A surface Si atom (bonded to 4 Ti and 2 Si, and to 2 C and Co of the adsorbate; level with the adsorbate-free surface's top heavy atom) beside intact adsorbed dicobalt hexacarbonyl tert-butylacetylene on bare (001) surface of C54-TiSi2 (at a coverage of 0.64/nm²) was studied in RPBE ΔSCF on r2SCAN+rVV10 geometries (remark: its lab check passed, but had no case like this; the thin slab distorts; the surface is metastable, as it has a lower form; partly dissociated, with a bond stretched by over 18%), where its core-level Si 2p3/2 binding energy (from the Fermi level, calibrated to one measured line) equals 99.74 eV and its core-level Si 2p3/2 binding-energy shift (relative to the substrate's own line) equals 0.66 eV. An O atom (neighbours Ga at 1.87 Å (which has 4 O), Ga at 1.89 Å (4 O), Ga at 1.91 Å (4 O)) in amorphous Ga-Zn oxide (Ga:Zn = 5:1) (defect-free, quenched sample 6) was studied in r²SCAN (remark: not checked against measurements; a learned potential made the glass), where its initial-state O 1s binding-energy shift (relative to its element's mean in the defect-free film) equals 0.76 eV.